HISS run on HfIn2SiO7 (Cm), (0 1 0) surface, 8.8-Å-thick slab finished: ionization energy = 8.6 eV
HSE06 hybrid DFT run on CdTlSbBr6 (P312), (11-20) surface, 14.3-Å-thick slab finished: ionization energy = 7.1 eV
HSE06 hybrid DFT run on Sn2Ge3Te5 (Cm), (010) surface, 8.5 Å film finished: ionization energy = 4.7 eV
rVV10 run on Ga5InTe4S2 (Cm), nanosheet, 3L (remark: doubtful) finished: ionization energy = 5.3 eV
r2SCAN meta-GGA run on LuYO3 (R-3), (0001) surface, 19.8-Å-thick slab finished: ionization energy = 3.4 eV
DFT-LDA run on RbGeO6I (P312), (11-20) surface, 10.1-Å-thick slab finished: ionization energy = 6.6 eV
DFT (PBEsol) run on LiHTe (Pmc2_1), (1 1 0) surface, 11.2-Å-thick slab finished: ionization energy = 5.0 eV
DFT-LDA run on Zn2BeS3 (Imm2), (0 1 0) surface, 21.9-Å-thick slab finished: ionization energy = 6.2 eV